1. Li5Br4F (space group No. 166): DFT (PBEsol) volume 17.4 Å³/atom
2. CsKAu2Se2 (space group Amm2): optB88-vdW volume 32.6 Å³/atom
3. CaSeO4 (space group No. 31): DFT (PBEsol) transverse speed of sound in a polycrystal 2.417 km/s, elastic Debye temperature 329.3 K
4. Zr2TiSi6 (space group C222): PET-OMat-S (machine-learned potential) shear modulus (Hill average) 78.25 GPa, Young's modulus (Hill average) 193.8 GPa, Poisson's ratio (Hill average) 0.238, longitudinal speed of sound in a polycrystal 7.030 km/s, transverse speed of sound in a polycrystal 4.120 km/s, elastic Debye temperature 540.1 K